DFT results

r2SCAN-L run on Zr₄NiGa in #124, (101) facet, 8.2 Å film finished: vacuum work function = 3.54 eV
r²SCAN run on PtTe in #194, Mn substitutional on Pt, 1 in 16 finished: a = 4.252 angstrom, unit-cell edge length c = 5.620 angstrom, average distance from the dopant site to its 8 nearest neighbors = 2.854 angstrom, change in average atomic volume = 0.602 %
r²SCAN run on ScNi₂Sb in #194, (101̄0) facet, 3.6 Å film finished: average nearest-neighbor distance = 2.390 angstrom, slab thickness between the outermost nuclei = 2.204 angstrom, shortest interatomic contact = 2.345 angstrom
PBEsol run on benitoite-type BaSi₄O₉, Ni substitutional on Si (6-fold site), 1 in 8 finished: substitutional energy = 7.24 eV
r²SCAN run on LiSrCrF₆ in #149 finished: largest local magnetic moment (spin contribution) = 2.849 μ_B
PBEsol run on cesium metavanadate in #57 finished: calculated minimum direct band gap = 3.062 eV
CAM-B3LYP run on ordered ZnSn₀.₅Si₀.₅N₂ in #82, neutral Zn antisite on the Si site, 40-atom cell finished: calculated max. energy gap near EF = 2.120 eV, calculated energy of the lowest unoccupied state relative to the highest occupied state = 0.000 eV, total spin moment ms of the cell = 2 μ_B, largest local magnetic moment (spin contribution) = 0.323 μ_B
HSE06 run on Ti₄TaGe₃ in #140, neutral Ta monovacancy, 32-atom cell finished: average DOS within approximately ±0.4 eV of the Fermi level = 0.493 states/eV per atom
v2-sregTM run on Ru4Pt in P63/mmc, Pd substituting for Pt, 12.5% Pd finished: average DOS within approximately ±0.4 eV of the Fermi level = 0.954 states/eV per atom
PBEsol run on HfCo₂Ga in #123, Au substitutional on Co, 1 in 16 (remark: doubtful: the average over energy may be far from the value at the Fermi level itself, and can even change the other way) finished: average DOS within approximately ±0.4 eV of the Fermi level = 0.763 states/eV per atom
LAK run on Al₂BAs₃ in #44, (010) facet, 11.4 Å film finished: valence band maximum below the vacuum level = 4.88 eV
PBEsol run on ZrNbMn2 in Fm-3m, W substituting for Nb, 1 in 8 finished: average DOS within approximately ±0.4 eV of the Fermi level = 0.815 states/eV per atom, spin polarisation in the vicinity of the Fermi level = -13.64 %, largest local magnetic moment (spin contribution) = 0.238 μ_B
SG4 run on Ca₂MgAg₃Al₄ in #21, Zn substitutional on Al (site 1 of 3), 1 in 12 finished: average DOS within approximately ±0.4 eV of the Fermi level = 0.492 states/eV per atom
HSEsol run on ScTiIr, (001) slab, about 8 Å thick (on the ordered crystal's own axes), with Zr for the outermost Sc finished: average DOS within approximately ±0.2 eV of the Fermi level = 0.647 states/eV per atom
r2SCAN+D3(BJ)-ATM+SOC run on Cd₃Hg₃S₅Te in #156, neutral Hg monovacancy (site 3 of 3), 36-atom cell, from the pure elements (remark: doubtful: it includes the strain energy of another functional's geometry) finished: E_f = 2.52 eV
MGGAC run on Ta₄Mn in #87, (101) facet, 8.6 Å film finished: vacuum work function = 3.61 eV